Simulation summary

Calculations on Co4Ir3 in Immm, orthorhombic with PBEsol+SOC yield a total magnetic moment per atom of 0.57 Bohr magnetons per atom.
Calculations on Al3Cu2Eu in P6/mmm, hexagonal with HSE06 yield a total magnetic moment per atom of 1.18 Bohr magnetons per atom.